Simulation summary

* ordered Ba0.5Sr0.5Al2S4 in #21: HSE06 hybrid DFT (remark: doubtful: it includes the strain energy of another functional's geometry) mixing energy relative to BaAl2S4 and SrAl2S4 in the Cccm structure 1.191 meV/atom